Computed values

polar o-HfO2 with 6.25% of the cations replaced by Sc and 1.56% of the O sites left vacant as compensation, (111) film at +2% biaxial strain, one quasi-random Hf30Sc2O63 cell, uniform polarization reversal through the tetragonal structure by r2SCAN+rVV10 => volume per cation site at the transition state 33.60 Å³, calculated electronic band gap (at the transition state) 4.37 eV
polar orthorhombic (Pca21) Hf0.25Zr0.75O2 with Ti on 3.12% of the cation sites, stress-free, one quasi-random Zr24Hf7TiO64 cell by r2SCAN+rVV10 => cell volume divided by the number of cation sites 33.57 Å³, mean polar shift of the anions from ideal fluorite positions 0.285 Å
AlN with dual cation substitution by Ca (8.33%) and Ti (8.33%) in the layered-hexagonal (h-BN-type) phase, layers held planar, clamped to the wurtzite phase's (0001) plane at 0% biaxial strain, one quasi-random Al40Ca4Ti4N48 cell by r2SCAN+rVV10 => cell volume divided by the number of cation sites 19.58 Å³, lattice constant ratio (c/a) 1.406, in-plane film stress, averaged over the two in-plane directions (tensile > 0) -29.8 GPa